Relaxed structures from a DFT study of these cases:
- an O vacancy with 2 N in place of 2 O beside it near the interface of amorphous SiO2 on amorphous InGaZnO4
- an O vacancy near the interface of amorphous SiO2 on amorphous InGaZnO4

They can include metastable forms and reference structures, such as a clean host or a free molecule. Learned potentials proposed many of the starting structures, and made any amorphous part.

A periodic cell (Ga20In20N2O147Si35Zn20), relaxed in r2SCAN:
244
Lattice="11 0 0 0 11 0 0 0 26.3236" pbc="T T T"
O 6.401 4.445 0.123
O 7.512 9.925 0.064
Si 9.169 10.024 0.099
In 4.558 5.557 0.342
O 4.275 2.873 0.375
O 1.304 7.811 0.419
O 9.687 0.458 0.477
O 6.788 1.824 0.473
Ga 6.223 0.112 0.731
Zn 8.853 2.071 0.719
Zn 0.19 6.053 0.74
O 2.279 10.984 0.717
O 9.21 6.072 1.15
O 6.141 7.729 1.22
O 9.665 8.978 1.28
Ga 0.477 8.768 1.82
In 8.087 7.55 1.89
O 8.873 3.28 2.237
O 0.827 4.797 2.186
In 1.966 1.099 2.308
Zn 5.02 8.88 2.428
O 4.342 5.343 2.451
O 6.029 10.649 2.496
O 3.124 8.34 2.633
Ga 10.539 3.611 2.851
Zn 2.618 4.44 2.864
O 0.839 10.145 3.034
O 0.262 1.944 3.107
O 5.917 2.754 3.132
O 0.022 7.473 3.105
O 3.426 0.058 3.471
Zn 7.78 2.428 3.514
O 2.924 2.675 3.482
Ga 5.603 4.5 3.602
O 8.059 8.488 3.734
Zn 3.787 6.918 3.758
Ga 2.454 9.568 3.817
O 7.046 5.615 3.889
Zn 7.422 10.267 3.869
In 5.088 1.073 4.023
Zn 0.608 5.922 4.112
O 8.559 0.787 4.218
O 5.194 8.112 4.397
O 2.492 5.71 4.536
In 10.652 0.618 4.633
O 10.332 4.432 4.555
In 9.911 8.193 4.715
Zn 6.851 7.316 5.029
Ga 2.594 2.22 5.242
O 4.813 4.575 5.324
O 6.231 10.851 5.341
In 8.376 4.863 5.385
O 1.601 0.738 5.479
O 7.28 3.081 5.526
O 2.533 9.034 5.558
O 10.467 9.843 5.721
O 8.676 6.884 5.845
O 4.304 1.89 5.892
O 0.26 6.952 5.97
Zn 5.082 9.277 5.992
Ga 3.204 4.999 6.188
O 10.057 1.831 6.312
In 7.93 1.189 6.364
O 1.895 3.588 6.35
Zn 10.882 3.587 6.389
Ga 1.826 7.682 6.557
Ga 5.641 3.496 6.652
O 6.301 7.931 7.012
O 3.007 6.47 7.236
In 2.002 10.558 7.16
O 9.472 4.74 7.281
Ga 10.011 6.594 7.408
O 4.216 10.132 7.515
O 6.15 1.839 7.596
O 6.646 4.9 7.565
Zn 10.054 9.848 7.623
O 8.174 10.535 7.61
Ga 4.542 0.944 7.668
O 4.043 3.976 7.837
Ga 7.573 8.832 7.976
O 1.58 8.675 8.137
O 2.783 1.296 8.181
O 9.288 8.107 8.227
O 0.348 0.003 8.44
Zn 10.357 1.649 8.362
Ga 2.407 3.08 8.362
Zn 5.742 6.576 8.376
O 8.504 2.231 8.467
Ga 7.971 4.031 8.585
O 0.558 3.249 8.735
O 0.416 6.144 8.665
In 2.303 6.97 9.336
Ga 6.853 1.478 9.38
O 4.357 7.62 9.415
O 5.061 0.686 9.647
Ga 10.779 4.704 9.607
O 6.876 9.05 9.678
In 4.78 9.592 9.749
Zn 4.845 4.103 9.795
O 6.629 3.317 9.894
O 8.947 4.961 9.877
Zn 0.926 9.697 9.965
O 3.137 3.069 10.176
O 6.279 6.099 10.393
O 3.463 5.577 10.531
O 2.849 10.14 10.701
O 7.663 0.727 10.85
O 10.32 10.397 10.838
In 3.12 1.157 10.901
O 1.381 8.028 11.017
In 8.372 9.706 10.961
Ga 7.935 5.864 11.194
O 0.517 5.024 11.278
Ga 4.769 6.729 11.284
O 9.765 2.578 11.399
Zn 2.336 4.274 11.472
O 8.976 7.307 11.669
Ga 10.575 0.963 11.821
In 7.737 2.665 11.808
O 1.276 1.665 11.921
O 4.774 8.52 11.966
O 5.696 2.55 12.304
In 0.149 6.953 12.322
Zn 10.56 3.911 12.595
O 7.634 4.662 12.562
In 2.698 8.977 12.671
O 7.613 9.509 12.887
O 3.586 1.132 12.984
O 4.566 5.733 13.026
O 2.203 6.907 13.326
O 9.919 0.107 13.391
O 2.441 4.197 13.403
Si 5.088 1.553 13.47
Ga 5.765 9.214 13.47
O 5.922 0.16 13.578
Zn 8.532 7.899 13.551
O 10.348 5.556 13.706
O 10.428 8.446 13.669
O 1.378 10.227 13.694
Si 3.108 5.649 13.841
Zn 7.894 0.22 13.867
In 5.95 4.223 13.852
In 1.906 2.061 13.967
O 8.205 2.135 13.999
O 10.852 2.728 14.094
Si 10.85 9.947 14.107
O 6.59 7.717 14.306
O 4.075 9.266 14.425
O 5.057 2.537 14.725
Si 9.466 2.604 14.938
Si 9.771 5.502 15.219
O 8.636 6.692 15.343
O 3.386 5.666 15.433
O 9.07 4.077 15.488
O 6.366 5.282 15.492
Si 6.973 6.731 15.548
O 10.42 10.105 15.682
O 2.026 2.037 15.963
Si 4.053 9.733 15.999
O 9.754 1.636 16.195
O 5.403 10.603 16.2
O 10.93 5.705 16.308
O 7.92 10.865 16.285
O 2.761 10.575 16.436
Si 9.528 0.091 16.599
O 4.418 3.774 16.982
Si 3.569 5.123 16.957
O 6.615 7.42 16.956
O 4.187 8.476 16.983
Si 6.54 0.234 17.133
Si 2.449 1.03 17.125
O 6.301 1.82 17.317
O 2.089 4.861 17.584
Si 0.587 5.445 17.754
Si 5.222 7.532 17.785
Si 4.966 2.576 17.889
O 4.401 6.152 17.899
O 3.772 1.482 17.968
O 9.85 10.849 18.147
O 1.271 0.862 18.233
O 0.681 6.905 18.442
O 6.609 10.556 18.595
O 10.665 4.486 18.692
Si 10.928 0.633 19.087
O 5.731 8.149 19.195
O 5.394 3.184 19.334
O 10.211 2.022 19.512
O 2.704 8.213 19.56
Si 1.412 7.269 19.822
Si 5.937 9.667 19.763
Si 10.506 3.527 19.994
O 4.425 10.159 20.13
O 0.206 10.755 20.4
O 1.907 5.907 20.535
Si 4.939 3.895 20.703
O 5.156 5.507 20.73
O 0.867 3.501 20.841
O 0.399 8.121 20.751
Si 3.452 9.029 20.756
O 3.361 3.668 20.891
O 9.372 4.041 21.059
O 6.805 9.744 21.111
Si 2.041 4.483 21.288
Si 0.698 9.588 21.396
O 4.341 7.964 21.587
O 2.297 9.711 21.656
O 5.735 3.245 21.938
Si 5.124 6.6 21.928
O 6.683 6.838 22.282
O 6.232 0.77 22.745
Si 9.146 3.836 22.658
Si 6.828 10.261 22.666
O 10.916 9.666 22.788
O 8.073 2.663 22.922
O 2.014 4.801 22.87
Si 6.486 2.33 23.02
O 8.406 10.387 23.046
O 9.018 7.808 23.059
O 4.369 6.004 23.233
O 10.533 3.519 23.437
O 8.499 5.206 23.358
Si 7.856 6.738 23.358
Si 9.516 9.305 23.474
O 6.085 9.249 23.654
Si 2.935 5.614 23.923
O 2.156 6.99 24.354
O 5.965 2.756 24.497
N 3.176 1.393 24.834
O 7.327 6.84 24.916
Si 10.875 3.779 25.027
O 2.658 9.535 25.031
O 9.74 9.362 25.068
N 3.302 4.598 25.224
O 10.803 5.37 25.328
Si 2.926 2.9 25.45
In 5.892 8.531 25.533
O 1.213 3.06 25.635
Si 2.487 8.024 25.561
O 9.43 3.326 25.728
Si 3.195 10.98 25.684
In 8.397 5.165 25.828
Si 5.805 2.937 26.09
O 3.998 7.519 26.064
O 4.78 10.431 26.163

A periodic cell (Ga20In20N2O147Si35Zn20, charge -2), relaxed in r2SCAN:
244
Lattice="11 0 0 0 11 0 0 0 26.3236" pbc="T T T"
Si 9.239 10.02 0.113
O 7.559 9.978 0.15
O 6.681 1.844 0.372
O 4.659 10.11 0.371
O 9.749 0.492 0.487
O 1.576 7.372 0.536
Zn 8.764 2.119 0.65
Zn 0.447 5.723 0.574
O 4.577 3.624 0.737
Ga 6.207 0.132 0.787
O 1.857 10.186 0.841
In 5.352 5.764 0.954
O 9.528 5.923 1.071
O 6.679 7.389 1.132
O 9.92 8.973 1.149
In 0.913 1.038 1.468
Ga 0.991 8.727 1.908
In 8.646 7.502 1.983
Zn 3.014 3.841 2.071
O 1.147 4.676 2.166
O 9.227 3.006 2.291
O 6.158 10.89 2.564
O 4.322 5.498 2.718
Zn 4.603 9.516 2.663
O 2.677 8.546 2.868
Ga 10.831 3.56 2.958
O 10.955 7.498 3.068
O 6.132 2.912 3.196
O 0.612 10.325 3.191
O 3.606 0.025 3.378
Zn 7.934 2.492 3.608
O 3.456 2.911 3.667
Zn 3.669 7.103 3.743
O 8.187 8.564 3.717
Ga 5.513 4.526 3.819
Zn 0.8 5.951 3.905
Zn 7.433 10.325 3.92
In 5.036 1.333 4.048
O 7.011 5.666 3.95
O 0.688 2.4 4.103
Ga 2.249 10.066 4.107
O 5.164 8.31 4.196
O 8.643 0.811 4.321
O 10.301 4.674 4.461
In 10.713 0.632 4.771
In 10.014 8.236 4.806
O 2.438 6.154 4.916
Zn 6.824 7.447 4.856
Ga 2.421 2.303 5.051
O 6.2 10.982 5.332
In 8.357 4.992 5.441
O 1.848 0.563 5.47
O 4.855 4.723 5.531
O 7.33 3.144 5.641
O 2.677 9.067 5.64
O 8.647 7.012 5.916
Zn 5.01 9.404 5.889
O 10.607 9.851 5.87
O 4.248 1.998 5.999
O 0.258 7.03 6.101
Zn 10.874 3.63 6.152
Ga 3.176 4.992 6.255
In 7.934 1.21 6.426
O 10.106 1.857 6.422
O 1.891 3.603 6.416
Ga 1.975 7.575 6.451
Ga 5.621 3.49 6.753
O 6.189 7.963 6.854
O 9.484 4.759 7.299
In 2.036 10.498 7.272
O 3.193 6.467 7.385
Ga 10.033 6.63 7.475
O 8.152 10.459 7.547
Ga 4.518 0.995 7.637
O 4.268 10.167 7.567
O 6.161 1.826 7.677
O 6.601 4.915 7.667
Zn 10.032 9.836 7.721
Ga 7.518 8.743 7.869
O 4.051 3.977 7.966
Zn 5.332 6.579 8.025
O 1.623 8.612 8.152
O 2.792 1.273 8.334
O 9.231 8.095 8.341
Zn 10.418 1.697 8.39
Ga 2.43 3.078 8.436
O 8.514 2.192 8.529
O 0.36 10.995 8.5
Ga 7.973 4.013 8.595
O 0.402 6.136 8.745
O 0.612 3.217 8.895
In 2.274 6.988 9.376
Ga 6.859 1.427 9.46
O 4.374 7.612 9.469
Ga 10.769 4.679 9.644
O 6.835 9.003 9.586
O 5.089 0.669 9.746
In 4.776 9.595 9.707
Zn 4.916 4.175 9.868
O 8.931 4.909 9.934
O 6.668 3.267 9.953
Zn 0.948 9.672 9.977
O 3.207 3.093 10.278
O 6.168 5.914 10.541
O 3.356 5.646 10.62
O 2.85 10.112 10.726
In 8.374 9.525 10.844
O 10.293 10.294 10.828
In 3.153 1.138 10.875
O 7.701 0.657 10.952
O 1.349 8.027 11.085
Ga 7.872 5.817 11.217
O 0.496 4.993 11.328
Ga 4.723 6.734 11.306
O 9.767 2.529 11.408
Zn 2.329 4.271 11.514
O 8.912 7.283 11.64
Ga 10.548 0.887 11.755
In 7.742 2.711 11.798
O 1.259 1.56 11.907
O 4.719 8.482 12.045
In 0.114 6.904 12.329
O 5.717 2.52 12.364
Zn 10.568 3.838 12.608
O 7.627 4.657 12.645
In 2.659 8.945 12.694
O 7.518 9.422 12.759
O 3.587 1.112 12.999
O 4.507 5.704 13.101
O 9.899 0.059 13.351
Zn 7.869 0.234 13.411
O 2.135 6.877 13.405
Si 5.08 1.531 13.517
O 2.377 4.169 13.459
Zn 8.462 7.878 13.531
Ga 5.724 9.195 13.506
O 5.901 0.124 13.633
O 10.206 5.502 13.639
O 10.352 8.391 13.658
O 1.329 10.155 13.76
In 1.873 1.999 13.925
In 5.908 4.216 13.876
Si 3.051 5.619 13.897
O 8.183 2.075 13.966
O 10.829 2.667 14.131
Si 10.781 9.889 14.102
O 6.611 7.767 14.419
O 4.045 9.233 14.496
O 5.043 2.519 14.773
Si 9.421 2.516 14.934
Si 9.706 5.425 15.168
O 8.607 6.621 15.413
O 9.036 3.996 15.5
O 6.294 5.295 15.53
O 3.339 5.646 15.496
Si 6.955 6.719 15.622
O 10.286 10.014 15.66
O 2.093 2.008 15.912
O 10.982 5.641 16.123
Si 4.019 9.697 16.061
O 9.66 1.529 16.191
O 5.334 10.606 16.29
O 2.702 10.512 16.501
O 7.846 10.734 16.554
Si 9.446 10.989 16.631
Si 3.528 5.123 17.018
Si 2.442 1.014 17.098
O 4.346 3.753 17.071
O 6.611 7.38 17.057
O 4.18 8.452 17.066
Si 6.459 0.195 17.266
O 6.277 1.801 17.395
O 2.031 4.95 17.647
Si 0.51 5.498 17.626
Si 4.923 2.538 17.934
Si 5.21 7.502 17.866
O 3.753 1.422 17.983
O 4.388 6.122 17.973
O 9.935 10.737 18.146
O 1.24 0.979 18.18
O 0.469 7.003 18.241
O 10.524 4.54 18.492
O 6.373 10.577 18.767
Si 10.902 0.709 19.007
O 10.035 2.051 19.262
O 5.668 8.101 19.31
O 5.31 3.089 19.417
O 2.499 8.119 19.567
Si 1.056 7.388 19.683
Si 10.294 3.557 19.758
Si 5.764 9.621 19.91
O 4.225 9.976 20.294
O 0.273 0.033 20.419
O 3.08 4.05 20.378
O 1.244 6.024 20.509
O 0.066 8.401 20.467
O 0.617 3.507 20.673
Si 4.654 3.864 20.661
O 9.052 4.053 20.692
Si 3.241 8.817 20.837
O 5.25 5.362 20.858
Si 1.73 4.593 21.063
Si 0.529 9.719 21.306
O 6.585 9.758 21.287
O 4.006 7.663 21.676
O 2.089 9.539 21.711
O 4.874 3.011 22.017
Si 4.968 6.417 22.061
Si 8.741 3.937 22.279
O 6.426 6.997 22.42
O 7.442 3.024 22.544
O 1.891 4.755 22.636
O 10.715 9.854 22.67
Si 6.636 10.357 22.816
O 5.968 0.829 22.869
O 8.838 8.034 22.852
Si 6.002 2.429 23.017
O 10.061 3.383 23.028
O 8.474 5.404 22.952
O 8.226 10.596 23.092
Si 7.799 6.862 23.222
O 4.32 5.603 23.3
Si 9.346 9.483 23.399
Si 2.849 5.114 23.903
O 5.995 9.382 23.909
O 5.679 2.868 24.538
O 2.263 6.51 24.533
Si 10.488 3.428 24.601
O 0.638 2.308 24.85
O 7.535 6.879 24.83
N 2.878 3.841 24.938
O 9.646 9.453 24.974
Si 2.274 2.352 25.076
O 2.869 9.062 25.128
O 10.788 4.936 25.156
N 2.992 0.948 25.446
O 9.07 3.135 25.381
In 8.614 5.24 25.715
Si 2.723 7.538 25.678
In 6.107 8.409 25.69
Si 5.817 3.144 26.13
O 4.282 7.162 26.125
Si 3.062 10.413 26.054
O 6.758 4.494 26.318

A periodic cell (Ga20In20N2O147Si35Zn20, charge +3, net moment 3 μB), relaxed in r2SCAN:
244
Lattice="11 0 0 0 11 0 0 0 26.3236" pbc="T T T"
O 6.408 4.416 0.033
O 7.416 9.838 0.004
Si 9.076 9.89 0.142
O 4.26 2.738 0.189
O 6.788 1.807 0.382
In 4.75 5.789 0.448
O 1.278 7.741 0.439
O 2.344 0.726 0.493
Ga 6.258 0.103 0.732
O 9.526 0.307 0.665
Zn 8.9 2.027 0.711
Zn 0.205 5.938 0.756
O 9.223 5.921 1.137
O 6.122 7.483 1.174
O 9.515 8.769 1.263
Ga 0.296 8.62 1.804
In 8.002 7.176 2.106
O 8.844 3.229 2.229
O 0.835 4.692 2.166
In 1.89 1.025 2.432
O 4.361 5.26 2.457
Zn 5.108 8.784 2.466
O 6.042 10.566 2.454
O 3.232 8.205 2.567
O 0.915 10.03 2.83
Ga 10.507 3.569 2.857
Zn 2.623 4.39 2.876
O 0.167 1.87 3.115
O 5.898 2.693 3.107
O 10.947 7.373 3.135
O 3.445 10.936 3.311
Zn 7.759 2.36 3.502
O 2.906 2.614 3.505
Ga 5.637 4.446 3.604
O 8.027 8.439 3.748
Ga 2.481 9.427 3.703
O 7.097 5.613 3.772
Zn 3.819 6.834 3.8
Zn 7.403 10.227 3.885
In 5.017 1.035 4.013
Zn 0.598 5.864 4.173
O 8.517 0.753 4.275
O 5.213 8.045 4.415
O 2.488 5.651 4.531
O 10.326 4.378 4.561
In 10.594 0.648 4.727
In 9.879 8.168 4.748
Zn 6.849 7.306 5.124
Ga 2.571 2.235 5.286
O 4.846 4.601 5.316
O 6.165 10.819 5.311
O 1.609 0.713 5.409
In 8.389 4.829 5.371
O 7.248 3.091 5.509
O 2.538 8.994 5.476
O 10.532 9.813 5.7
O 4.29 1.885 5.882
O 8.648 6.839 5.851
O 0.238 6.921 5.972
Zn 5.043 9.256 6
Ga 3.216 4.993 6.205
In 7.877 1.195 6.394
O 10.012 1.836 6.374
O 1.87 3.597 6.366
Zn 10.864 3.579 6.479
Ga 1.816 7.674 6.521
Ga 5.632 3.503 6.662
O 6.289 7.945 7.043
In 1.986 10.544 7.122
O 3.013 6.485 7.216
O 9.434 4.726 7.291
Ga 10.004 6.566 7.436
O 4.18 10.137 7.509
O 8.202 10.509 7.545
O 6.125 1.846 7.612
O 6.613 4.887 7.608
Zn 10.071 9.81 7.614
Ga 4.514 0.948 7.666
O 4.017 3.974 7.812
Ga 7.569 8.847 8.005
O 1.548 8.669 8.085
O 2.749 1.302 8.151
O 9.275 8.089 8.217
Zn 10.304 1.613 8.428
Ga 2.37 3.082 8.361
Zn 5.73 6.593 8.391
O 0.343 10.994 8.424
O 8.454 2.228 8.53
Ga 7.949 4.039 8.617
O 0.515 3.236 8.729
O 0.416 6.113 8.661
In 2.28 6.992 9.318
Ga 6.795 1.511 9.436
O 4.334 7.651 9.416
Ga 10.77 4.692 9.635
O 5.017 0.713 9.658
O 6.87 9.131 9.692
Zn 4.804 4.146 9.761
In 4.762 9.615 9.769
O 8.937 4.987 9.88
O 6.571 3.334 9.97
Zn 0.888 9.716 9.968
O 3.105 3.084 10.16
O 6.286 6.162 10.385
O 3.467 5.591 10.504
O 2.822 10.151 10.703
O 10.27 10.465 10.8
O 7.583 0.783 10.94
In 3.049 1.165 10.86
O 1.36 8.053 10.994
In 8.342 9.75 11.022
Ga 7.949 5.947 11.164
O 0.517 5.052 11.286
Ga 4.754 6.775 11.252
O 9.787 2.63 11.391
Zn 2.338 4.304 11.468
O 8.974 7.383 11.67
Ga 10.551 0.994 11.823
In 7.783 2.715 11.844
O 1.256 1.68 11.915
O 4.773 8.556 11.963
In 0.147 6.987 12.322
O 5.706 2.676 12.467
O 7.676 4.73 12.534
Zn 10.582 3.957 12.624
In 2.688 9.001 12.677
O 3.581 1.173 12.958
O 4.552 5.781 12.998
O 7.597 9.539 12.953
O 2.197 6.931 13.311
O 9.908 0.133 13.388
O 2.44 4.211 13.394
Si 5.061 1.524 13.467
Ga 5.762 9.188 13.495
O 5.911 0.188 13.631
Zn 8.555 7.929 13.583
O 10.361 5.602 13.723
O 10.448 8.488 13.67
O 1.383 10.291 13.688
In 6.023 4.449 13.803
Si 3.093 5.668 13.828
Zn 7.9 0.239 13.951
In 1.847 2.042 13.95
O 8.195 2.173 14.007
O 10.836 2.751 14.104
Si 10.858 9.989 14.113
O 6.596 7.677 14.303
O 4.075 9.261 14.427
O 5.092 2.673 14.639
Si 9.453 2.644 14.957
Si 9.804 5.541 15.246
O 3.414 5.678 15.41
O 8.67 6.737 15.375
O 9.077 4.123 15.494
O 6.41 5.296 15.549
Si 7.012 6.759 15.589
O 10.436 10.152 15.686
O 2.121 2.019 15.924
Si 4.046 9.697 16.014
O 9.734 1.669 16.208
O 5.399 10.569 16.208
O 10.966 5.722 16.332
O 7.921 10.876 16.261
O 2.76 10.544 16.451
Si 9.528 0.119 16.608
O 4.429 3.727 16.878
Si 3.6 5.105 16.923
O 6.635 7.464 16.976
O 4.174 8.427 16.979
Si 6.54 0.214 17.13
Si 2.455 1.009 17.117
O 6.278 1.803 17.281
O 2.132 4.846 17.573
Si 0.634 5.437 17.77
Si 5.228 7.513 17.792
Si 4.953 2.57 17.865
O 4.46 6.097 17.879
O 3.766 1.476 17.976
O 1.252 0.869 18.191
O 9.827 10.874 18.158
O 0.733 6.873 18.5
O 6.624 10.547 18.591
O 10.723 4.459 18.697
Si 10.939 0.625 19.087
O 5.706 8.141 19.206
O 5.356 3.246 19.279
O 10.264 2.014 19.566
O 2.72 8.234 19.593
Si 5.949 9.658 19.757
Si 1.451 7.264 19.875
Si 10.55 3.527 20.009
O 4.453 10.182 20.156
O 0.243 10.725 20.38
O 1.983 5.934 20.632
Si 4.95 3.928 20.674
O 5.138 5.54 20.732
O 0.433 8.103 20.813
Si 3.47 9.058 20.777
O 0.882 3.552 20.912
O 3.393 3.655 20.971
O 9.371 4.032 21.041
O 6.84 9.709 21.095
Si 2.084 4.498 21.358
Si 0.717 9.588 21.412
O 4.358 7.996 21.619
O 2.317 9.736 21.696
O 5.833 3.272 21.85
Si 5.152 6.636 21.921
O 6.724 6.852 22.251
Si 9.163 3.822 22.627
Si 6.828 10.252 22.631
O 6.236 0.771 22.659
O 10.925 9.71 22.806
Si 6.514 2.322 22.936
O 8.098 2.657 22.97
O 2.109 4.787 22.967
O 9.061 7.808 23.066
O 8.387 10.371 23.077
O 4.437 6.059 23.271
Si 7.898 6.733 23.318
O 10.561 3.502 23.393
O 8.535 5.193 23.36
Si 9.53 9.316 23.485
O 6.011 9.302 23.631
Si 2.996 5.723 23.951
O 2.172 7.09 24.321
O 5.856 2.7 24.392
N 3.207 1.487 24.729
O 7.349 6.82 24.877
Si 10.908 3.778 24.96
O 9.736 9.373 25.088
O 2.475 9.627 25.219
O 10.863 5.352 25.296
N 3.373 4.805 25.352
O 1.317 3.066 25.49
Si 2.962 3.178 25.497
In 5.976 8.459 25.456
Si 2.444 8.036 25.606
O 9.528 3.272 25.727
In 8.441 5.126 25.757
Si 3.229 10.949 25.751
Si 5.836 2.925 25.985
O 4.003 7.66 26.027
O 4.759 10.551 26.114

A periodic cell (Ga20In20N2O147Si35Zn20, charge -1, net moment 1 μB), relaxed in r2SCAN:
244
Lattice="11 0 0 0 11 0 0 0 26.3236" pbc="T T T"
O 7.559 9.991 0.156
Si 9.232 10.014 0.158
O 6.639 1.833 0.367
O 4.648 10.093 0.358
O 1.569 7.34 0.518
O 9.741 0.481 0.648
Zn 8.689 2.112 0.624
Zn 0.422 5.705 0.552
O 4.544 3.618 0.732
Ga 6.18 0.117 0.776
In 5.305 5.757 0.92
O 1.862 10.142 0.876
O 9.501 5.918 1.061
O 6.602 7.409 1.144
O 9.888 8.927 1.158
In 0.787 0.825 1.577
Ga 1.024 8.61 1.921
In 8.571 7.473 1.959
Zn 3.012 3.849 2.093
O 1.114 4.621 2.127
O 9.08 3.147 2.197
O 6.149 10.865 2.556
O 4.329 5.469 2.723
Zn 4.627 9.46 2.681
Ga 10.712 3.586 2.881
O 2.718 8.488 2.867
O 10.993 7.407 3.065
O 6.094 2.897 3.184
O 0.595 10.194 3.175
O 0.514 2.012 3.379
O 3.608 10.969 3.385
Zn 7.907 2.478 3.555
O 3.371 2.814 3.637
O 8.197 8.55 3.701
Ga 5.561 4.535 3.809
Zn 3.709 7.067 3.774
O 7.051 5.661 3.932
Zn 0.835 5.88 3.931
Zn 7.443 10.302 3.906
In 5.049 1.287 4.011
Ga 2.244 10.015 4.081
O 5.186 8.284 4.242
O 8.613 0.826 4.291
O 10.392 4.529 4.497
In 10.679 0.631 4.745
In 10.042 8.218 4.758
O 2.459 6.143 4.931
Zn 6.865 7.434 4.891
Ga 2.578 2.247 5.158
O 6.222 10.966 5.321
O 1.771 0.609 5.424
In 8.418 4.955 5.397
O 4.85 4.671 5.507
O 7.331 3.156 5.626
O 2.62 9.085 5.643
O 10.543 9.856 5.836
O 8.678 6.975 5.863
Zn 5.054 9.401 5.914
O 4.281 1.933 5.989
O 0.264 7.019 6.086
O 1.891 3.587 6.32
Ga 3.194 4.988 6.275
In 7.928 1.216 6.398
O 10.134 1.886 6.365
Zn 10.898 3.673 6.358
Ga 1.973 7.571 6.467
Ga 5.649 3.498 6.753
O 6.226 7.966 6.885
In 2.024 10.503 7.249
O 9.475 4.782 7.301
O 3.194 6.47 7.394
Ga 10.029 6.65 7.459
O 4.263 10.152 7.562
O 8.141 10.507 7.588
Ga 4.53 0.974 7.687
O 6.163 1.836 7.656
O 6.579 4.921 7.69
Zn 10.023 9.839 7.702
O 4.021 3.96 7.936
Ga 7.515 8.787 7.914
Zn 5.38 6.596 8.084
O 1.618 8.618 8.153
O 2.773 1.272 8.28
O 9.228 8.109 8.31
Zn 10.398 1.676 8.375
O 8.523 2.222 8.483
Ga 2.435 3.063 8.476
O 0.35 10.997 8.477
Ga 7.961 4.03 8.614
O 0.403 6.148 8.73
O 0.593 3.256 8.794
Ga 6.875 1.433 9.424
In 2.281 6.989 9.382
O 4.374 7.617 9.482
Ga 10.77 4.699 9.64
O 6.839 9.014 9.629
O 5.073 0.683 9.707
In 4.775 9.596 9.738
O 6.668 3.263 9.948
Zn 4.919 4.18 9.875
O 8.936 4.925 9.931
Zn 0.944 9.671 9.977
O 3.197 3.075 10.277
O 6.18 5.927 10.536
O 3.384 5.622 10.604
O 2.851 10.118 10.734
O 10.303 10.312 10.834
O 7.69 0.66 10.897
In 3.159 1.135 10.93
In 8.368 9.572 10.899
O 1.357 8.024 11.082
Ga 7.879 5.814 11.234
O 0.504 4.986 11.319
Ga 4.733 6.73 11.323
O 9.758 2.52 11.405
Zn 2.337 4.276 11.525
O 8.911 7.285 11.659
Ga 10.558 0.892 11.784
In 7.729 2.659 11.816
O 1.264 1.583 11.922
O 4.73 8.491 12.045
In 0.117 6.909 12.334
O 5.7 2.506 12.359
Zn 10.544 3.843 12.6
O 7.632 4.625 12.635
In 2.666 8.942 12.712
O 7.543 9.448 12.82
O 3.584 1.105 13.033
O 4.519 5.707 13.097
O 9.905 0.059 13.371
O 2.147 6.875 13.397
Si 5.082 1.53 13.534
O 2.395 4.172 13.463
Ga 5.726 9.192 13.523
Zn 7.884 0.206 13.615
O 10.21 5.505 13.637
Zn 8.474 7.872 13.552
O 5.904 0.125 13.653
O 10.368 8.393 13.668
O 1.337 10.163 13.759
In 5.923 4.216 13.884
Si 3.064 5.622 13.903
In 1.873 2.019 13.951
O 8.187 2.079 13.997
O 10.828 2.679 14.126
Si 10.795 9.889 14.118
O 6.597 7.747 14.407
O 4.046 9.229 14.503
O 5.058 2.526 14.781
Si 9.435 2.533 14.954
Si 9.716 5.441 15.172
O 8.608 6.634 15.4
O 9.049 4.012 15.513
O 6.31 5.285 15.539
O 3.355 5.653 15.498
Si 6.954 6.717 15.623
O 10.301 10.02 15.675
O 2.087 2.02 15.935
O 10.99 5.671 16.122
Si 4.019 9.698 16.071
O 9.687 1.54 16.201
O 5.342 10.599 16.291
O 2.706 10.522 16.501
O 7.854 10.76 16.513
Si 9.459 0.001 16.641
Si 3.531 5.126 17.023
Si 2.441 1.018 17.115
O 4.341 3.752 17.069
O 6.61 7.389 17.051
O 4.177 8.453 17.076
Si 6.467 0.197 17.262
O 6.276 1.8 17.394
O 2.032 4.963 17.643
Si 0.514 5.52 17.629
Si 4.925 2.542 17.937
Si 5.213 7.504 17.87
O 3.755 1.425 17.996
O 4.398 6.12 17.977
O 1.235 0.969 18.192
O 0.482 7.023 18.246
O 9.918 10.749 18.161
O 10.52 4.562 18.488
O 6.406 10.567 18.757
Si 10.893 0.721 19.021
O 10.029 2.07 19.258
O 5.679 8.1 19.312
O 5.322 3.106 19.412
O 2.516 8.127 19.578
Si 1.069 7.403 19.69
Si 10.291 3.575 19.752
Si 5.786 9.621 19.906
O 4.249 9.986 20.293
O 0.257 0.052 20.436
O 3.087 4.066 20.357
O 1.249 6.036 20.514
O 0.081 8.417 20.474
O 0.62 3.516 20.656
Si 4.658 3.881 20.652
O 9.056 4.077 20.698
Si 3.258 8.835 20.842
O 5.254 5.376 20.867
Si 1.736 4.598 21.046
Si 0.539 9.736 21.313
O 6.608 9.757 21.284
O 4.021 7.684 21.693
O 2.104 9.568 21.707
O 4.868 3.021 22.007
Si 4.974 6.429 22.072
Si 8.743 3.949 22.281
O 6.437 6.999 22.445
O 7.436 3.049 22.553
O 1.897 4.735 22.622
O 10.733 9.859 22.684
Si 6.647 10.367 22.806
O 5.975 0.838 22.85
O 8.851 8.05 22.924
Si 5.996 2.437 23.003
O 10.062 3.371 23.023
O 8.489 5.41 22.987
O 8.233 10.611 23.1
O 4.316 5.612 23.309
Si 7.807 6.87 23.251
Si 9.364 9.515 23.424
Si 2.839 5.114 23.888
O 5.995 9.404 23.908
O 5.649 2.857 24.528
O 2.233 6.514 24.501
Si 10.467 3.407 24.598
O 0.614 2.295 24.899
N 2.848 3.85 24.942
O 7.522 6.878 24.859
O 9.686 9.561 25
Si 2.252 2.361 25.1
O 2.832 9.073 25.129
O 10.756 4.913 25.162
O 9.042 3.1 25.358
N 2.964 0.967 25.523
Si 2.701 7.535 25.645
In 8.589 5.209 25.708
In 6.084 8.405 25.668
Si 5.779 3.136 26.116
O 4.258 7.158 26.088
Si 3.051 10.41 26.069
O 6.723 4.484 26.308
